formula & method & remark & k$_{AF}$ (T = 300 K) [W/(m·K)] & thermal diffusivity α at 300 K [mm²/s] \\
\hline
amorphous Ge$_{13}$Si$_{32}$Te$_{55}$ & r2SCAN+rVV10 & a learned potential made the glass; this method failed its lab check; its conductivities tend to be low & 0.132 & 0.112 \\
amorphous Ge$_{36}$S$_{25}$Te$_{39}$ & r2SCAN+rVV10 & a learned potential made the glass; this method failed its lab check; its conductivities tend to be low & 0.143 & 0.112 \\
amorphous Sb20Ge18Se62 & r2SCAN+rVV10 & a learned potential made the glass; this method failed its lab check; its conductivities tend to be low & 0.153 & 0.118 \\
amorphous In$_{0.71}$Sn$_{0.29}$O$_{1.645}$ & r2SCAN+rVV10 & a learned potential made the glass; this method failed its lab check; its conductivities tend to be low & 0.802 & 0.324 \\
amorphous Si$_{0.18}$B$_{0.49}$C$_{0.06}$N$_{0.27}$ (2.467 g/cm3) & r2SCAN+rVV10 & a learned potential made the glass; this method failed its lab check; its conductivities tend to be low & 1.20 & 0.559 \\
amorphous As$_{19}$Ge$_{20}$Te$_{61}$ & r2SCAN+rVV10 & a learned potential made the glass; this method failed its lab check; its conductivities tend to be low & 0.139 & 0.114 \\
amorphous Ca$_{0.4}$Si$_{0.38}$Al$_{0.22}$O$_x$N$_y$ (N/(N+O) = 0.33) & r2SCAN+rVV10 & a learned potential made the glass; this method failed its lab check; its conductivities tend to be low & 0.933 & 0.440 \\
amorphous Hf45Si34Al11Y10 oxide & r2SCAN+rVV10 & a learned potential made the glass; this method failed its lab check; its conductivities tend to be low & 0.694 & 0.306 \\
amorphous Zn$_{0.64}$In$_{0.36}$O$_{1.18}$ & r2SCAN+rVV10 & a learned potential made the glass; this method failed its lab check; its conductivities tend to be low & 0.770 & 0.292 \\
amorphous Si$_{0.54}$Ca$_{0.35}$La$_{0.11}$O$_{1.595}$ & r2SCAN+rVV10 & a learned potential made the glass; this method failed its lab check; its conductivities tend to be low & 0.777 & 0.379 \\
amorphous Bi$_{0.46}$Al$_{0.4}$Te$_{0.14}$O$_{1.57}$ & r2SCAN+rVV10 & a learned potential made the glass; this method failed its lab check; its conductivities tend to be low & 0.545 & 0.262 \\
amorphous As$_{31}$Ge$_{27}$Te$_{42}$ & r2SCAN+rVV10 & a learned potential made the glass; this method failed its lab check; its conductivities tend to be low & 0.142 & 0.109 \\
amorphous Sn$_{0.63}$In$_{0.37}$O$_{1.815}$ & r2SCAN+rVV10 & a learned potential made the glass; this method failed its lab check; its conductivities tend to be low & 0.813 & 0.328 \\
amorphous Al$_{0.56}$Si$_{0.44}$O$_x$N$_y$ (N/(N+O) = 0.29) & r2SCAN+rVV10 & a learned potential made the glass; this method failed its lab check; its conductivities tend to be low & 1.27 & 0.573 \\
amorphous C$_{0.51}$H$_{0.49}$ (1.513 g/cm3) & r2SCAN+rVV10 & a learned potential made the glass; this method failed its lab check; its conductivities tend to be low & 0.694 & 0.398 \\
amorphous Hf$_{0.68}$Lu$_{0.32}$O$_x$N$_y$ (N/(N+O) = 0.5) & r2SCAN+rVV10 & a learned potential made the glass; this method failed its lab check; its conductivities tend to be low & 0.737 & 0.317 \\
a-ZnSnWOx (Zn:Sn:W = 53:34:13) & r2SCAN+rVV10 & a learned potential made the glass; this method failed its lab check; its conductivities tend to be low & 0.712 & 0.282 \\
amorphous In$_{0.42}$Sn$_{0.27}$Ge$_{0.18}$Si$_{0.13}$O$_{1.79}$ & r2SCAN+rVV10 & a learned potential made the glass; this method failed its lab check; its conductivities tend to be low & 0.694 & 0.291 \\
amorphous As$_{27}$Ge$_{15}$Se$_{43}$Te$_{15}$ & r2SCAN+rVV10 & a learned potential made the glass; this method failed its lab check; its conductivities tend to be low & 0.134 & 0.104 \\
amorphous C$_{0.67}$H$_{0.33}$ (2.654 g/cm3) & r2SCAN+rVV10 & a learned potential made the glass; the glass is under strong stress; this method failed its lab check; its conductivities tend to be low & 1.78 & 0.905 \\
amorphous C$_{0.667}$H$_{0.333}$ (1.8 g/cm3) & r2SCAN+rVV10 & a learned potential made the glass; this method failed its lab check; its conductivities tend to be low & 1.08 & 0.634 \\
amorphous Ge$_{0.89}$Ti$_{0.11}$O$_2$ & r2SCAN+rVV10 & a learned potential made the glass; this method failed its lab check; its conductivities tend to be low & 0.584 & 0.314 \\
amorphous Sb31Ge11S33Se25 & r2SCAN+rVV10 & a learned potential made the glass; this method failed its lab check; its conductivities tend to be low & 0.165 & 0.124 \\
amorphous As$_{32}$Ge$_{32}$Se$_{36}$ & r2SCAN+rVV10 & a learned potential made the glass; this method failed its lab check; its conductivities tend to be low & 0.184 & 0.126 \\